According to HSE06, a Fe-on-B substitution in c-boron monoarsenide (charge +1) (remark: from a small supercell, whose images affect the defect strongly) has a distance between Fe and its 4 nearest As neighbours of 2.21 Å and a k_stretch(Fe–As) for the 4 nearest As atoms of 13.4 eV/Å².